Task: estimate the r2SCAN+rVV10 on rev-vdW-DF2 geometries result for an ordered monolayer of the carboxylic acid C12H24O2 (R-COOH → RCOO* + ½ H2, R = undecyl) on unmodified copper (100) (4.51 molecules per square nanometre, with 2 in the computational cell) (remark: not checked against measurements).
Answer: ΔE_rxn per molecule (vs uncoated surface + gas, negative if favourable) -2.04 eV and work function Φ of the uncoated substrate 4.65 eV

Q: What does optB88-vdW on rev-vdW-DF2 geometries give for an ordered monolayer of the sulfonic acid C6H6O3S (R-SO3H → RSO3* + H*, R = phenyl, H* on a surface anion) on bare (-111) surface of the monoclinic polymorph of HfO2 (4.58 molecules per square nanometre, with 2 in the computational cell) (remark: not checked against measurements)?
A: The ΔE_rxn per molecule (vs uncoated surface + gas, negative if favourable) is -2.83 eV.

Task: estimate the BEEF-vdW on rev-vdW-DF2 geometries result for an ordered monolayer of the carboxylic acid C13H10O2 (R-COOH → RCOO* + ½ H2, R = biphenyl-4-yl) on unmodified ruthenium (0001) (3.17 molecules per square nanometre, with 1 in the computational cell) (remark: not checked against measurements).
Answer: ΔE_rxn per molecule (vs uncoated surface + gas, negative if favourable) -1.48 eV and work function Φ of the uncoated substrate 5.23 eV

Task: estimate the rev-vdW-DF2 result for an ordered monolayer of the carboxylic acid C19H38O2 (R-COOH → RCOO* + ½ H2, R = octadecyl) on bare Mo(110) (3.58 molecules per nm², 1 per cell) (remark: not checked against measurements; a carboxylate has bent over, and binds through its carbon too).
Answer: ΔE_rxn per molecule (vs uncoated surface + gas, negative if favourable) -3.93 eV and areal reaction energy ΔE/A (uncoated surface and gas as reference, ΔE < 0 favorable) -14.0 eV/nm²

Q: What does r2SCAN+rVV10 on rev-vdW-DF2 geometries give for an ordered monolayer of the alcohol C10H5F17O (R-OH → RO* + H*, R = 1H,1H,2H,2H-perfluorodecyl, H* on a surface anion) on adsorbate-free Cu2O(111) (3.23 molecules per square nanometre, with 1 in the computational cell) (remark: not checked against measurements; a non-stoichiometric surface may be more stable; protons moved, so the layer isn't quite the equation's product; includes a rearrangement of the surface)?
A: The ΔE_rxn per molecule (vs uncoated surface + gas, negative if favourable) is -2.17 eV.

Q: What does BEEF-vdW on rev-vdW-DF2 geometries give for an ordered monolayer of the sulfonic acid C12H26O3S (R-SO3H → RSO3* + ½ H2, R = dodecyl) on unmodified tungsten (110) (4.04 molecules per square nanometre, with 2 in the computational cell) (remark: not checked against measurements)?
A: The ΔE_rxn per molecule (vs uncoated surface + gas, negative if favourable) is -2.84 eV and the work function Φ of the uncoated substrate is 5.07 eV.

Task: estimate the BEEF-vdW on rev-vdW-DF2 geometries result for an ordered monolayer of the carboxylic acid C12H24O3 (R-COOH → RCOO* + H*, R = 11-hydroxyundecyl, H* on a surface anion) on bare α-Al2O3(0001) (5.11 molecules per nm², 1 per cell) (remark: not checked against measurements).
Answer: ΔE_rxn per molecule (vs uncoated surface + gas, negative if favourable) -2.55 eV

Q: What does BEEF-vdW on rev-vdW-DF2 geometries give for an ordered monolayer of the sulfonic acid C6H6O3S (R-SO3H → RSO3* + H*, R = phenyl, H* on a surface anion) on bare (001) surface of the monoclinic polymorph of WO3 (1.84 molecules per square nanometre, with 1 in the computational cell) (remark: not checked against measurements; protons moved, so the layer isn't quite the equation's product)?
A: The ΔE_rxn per molecule (vs uncoated surface + gas, negative if favourable) is -1.04 eV.

Q: What does rev-vdW-DF2 give for an ordered monolayer of the thiol C12H10S (R-SH → RS* + H*, R = biphenyl-4-yl, H* on a surface anion) on bare monoclinic ZrO2(-111) (2.25 molecules per nm², 1 per cell) (remark: not checked against measurements)?
A: The ΔE_rxn per molecule (vs uncoated surface + gas, negative if favourable) is -2.23 eV and the areal reaction energy ΔE/A (uncoated surface and gas as reference, ΔE < 0 favorable) is -5.0 eV/nm².

Task: estimate the r2SCAN+rVV10 on rev-vdW-DF2 geometries result for an ordered monolayer of the thiol C10H5F17S (R-SH → RS* + H*, R = 1H,1H,2H,2H-perfluorodecyl, H* on a surface anion) on bare (101)-oriented anatase TiO2 substrate (3.45 molecules per square nanometre, with 2 in the computational cell) (remark: not checked against measurements; protons moved, so the layer isn't quite the equation's product).
Answer: ΔE_rxn per molecule (vs uncoated surface + gas, negative if favourable) -1.67 eV

Task: estimate the BEEF-vdW on rev-vdW-DF2 geometries result for an ordered monolayer of the phosphonic acid C18H39O3P (R-PO(OH)2 → RPO3H* + ½ H2, R = octadecyl) on bare Ta(110) (3.72 molecules per nm², 2 per cell) (remark: not checked against measurements).
Answer: ΔE_rxn per molecule (vs uncoated surface + gas, negative if favourable) -3.81 eV and work function Φ of the uncoated substrate 5.00 eV

Q: What does optB88-vdW on rev-vdW-DF2 geometries give for an ordered monolayer of the thiol C4H10S (R-SH → RS* + ½ H2, R = butyl) on adsorbate-free TiN(100) (3.74 molecules per square nanometre, with 1 in the computational cell) (remark: not checked against measurements)?
A: The ΔE_rxn per molecule (vs uncoated surface + gas, negative if favourable) is -1.61 eV.